Simulation summary

At the SevenNet-0 (machine-learned potential) level, SO2 [Fm-3m] (remark: doubtful: it includes the strain energy of another functional's geometry) shows a total energy with respect to the Aea2 structure of 1776 meV/atom.